{"compound": "Gd2O5Se2Zr2", "space_group": "I4/mmm", "method": "r2SCAN shifted to the HSE06 gap", "n_⊥c (λ = 589 nm)": 2.42, "n (E ∥ c, λ = 589 nm)": 2.40}
{"compound": "C10H14N2O2S", "space_group": "P-1", "method": "r2SCAN+rVV10 shifted to the HSE06 gap", "refractive index for 589 nm light polarised at an angle of 32° to the b-axis": 1.64, "n(589 nm) at 37° from the a axis": 1.74, "n(589 nm) at 36° from c": 1.78}
{"compound": "RbCrP2SeS6", "space_group": "C2", "method": "r2SCAN+rVV10 shifted to the HSE06 gap", "index of refraction at 589 nm for light polarized perpendicular to the ab-plane": 2.25, "index of refraction along b at a wavelength of 589 nm": 2.47, "refractive index n along [100] at λ = 589 nm": 2.53}
{"compound": "LiRb3Se8U3", "space_group": "R-3m", "method": "r2SCAN+rVV10 shifted to the HSE06 gap", "n_⊥c (λ = 589 nm)": 3.13, "n (E ∥ c, λ = 589 nm)": 2.14}
{"compound": "C16H12N4O4Zn", "space_group": "C2/c", "method": "r2SCAN+rVV10 shifted to the HSE06 gap", "n(589 nm) at 15° from c": 1.63, "index of refraction along b at a wavelength of 589 nm": 1.84, "n(589 nm) at 19° from the a axis": 1.95}
{"compound": "AtGaO6Ra", "space_group": "P312", "method": "r2SCAN shifted to the HSE06 gap", "n_⊥c (λ = 589 nm)": 2.04, "n (E ∥ c, λ = 589 nm)": 1.96}
{"compound": "ordered K0.5Na1.5AuBi", "space_group": "Pm", "method": "r2SCAN shifted to the HSE06 gap + spin-orbit coupling", "index of refraction along b at a wavelength of 589 nm": 2.84, "n(589 nm) nearly ⊥ bc": 3.54, "n(589 nm) at 3° from c": 3.70}
{"compound": "Br4EuFr2", "space_group": "I4/mmm", "method": "r2SCAN+rVV10 shifted to the HSE06 gap", "n_⊥c (λ = 589 nm)": 1.70, "n (E ∥ c, λ = 589 nm)": 1.69}
{"compound": "RhRuF6", "space_group": "P312", "method": "r2SCAN shifted to the HSE06 gap", "n_⊥c (λ = 589 nm)": 2.37, "n (E ∥ c, λ = 589 nm)": 2.65}
{"compound": "C38H32Cl4Si2", "space_group": "P-1", "method": "r2SCAN+rVV10 shifted to the HSE06 gap", "n(589 nm) at 26° from the a axis": 1.64, "refractive index for 589 nm light polarised at an angle of 14° to the b-axis": 1.84, "index of refraction at 589 nm for light polarized perpendicular to the ab-plane": 1.98}
{"compound": "FrKH2", "space_group": "R-3m", "method": "r2SCAN+rVV10 shifted to the HSE06 gap", "n_⊥c (λ = 589 nm)": 1.80, "n (E ∥ c, λ = 589 nm)": 1.81}
{"compound": "CoCrGaO4", "space_group": "P4_122", "method": "r2SCAN+U shifted to the HSE06 gap", "n_⊥c (λ = 589 nm)": 2.10, "n (E ∥ c, λ = 589 nm)": 2.13}